Task: estimate the ωB97M-V//r2SCAN+rVV10 result for the reaction O-H* + Ru(EtCp)(dmpd) → O-Ru(dmpd)* + EtCpH (Ru(EtCp)(dmpd) = (2,4-dimethylpentadienyl)(ethylcyclopentadienyl)ruthenium) on amorphous Ta2O5 with 4.7 OH per nm² (1.27 nm² cell) (remark: r2SCAN+rVV10 missed its lab check on barriers; one patch of a glass that a learned potential made; the saddle may be that of another motion; the slab has a lower form).
Answer: activation barrier relative to the adsorbed state 1.72 eV and apparent barrier (transition state vs. separated reactants) 0.15 eV

Task: estimate the ωB97M-V//r2SCAN+rVV10 with a CCSD(T) cluster correction result for the reaction O-BCl2* + H2O + H2O → O-BCl(OH)* + HCl + H2O (co-reactant's ligand exchange; following O-H* + BCl3 → O-BCl2* + HCl; the grafted B is bonded to one O of the surface) on α-cristobalite SiO2(101) with 4.9 single Si-OH groups per nm² (lateral cell area of 1.63 nm²) (remark: r2SCAN+rVV10 missed its lab check on barriers).
Answer: Ea from the adsorbed state 0.37 eV, apparent activation energy (TS relative to the separated reactants) -1.14 eV, reverse barrier from the adsorbed products 0.17 eV and maximum uphill energy along the full pathway through desorption, from any state to any later one 1.00 eV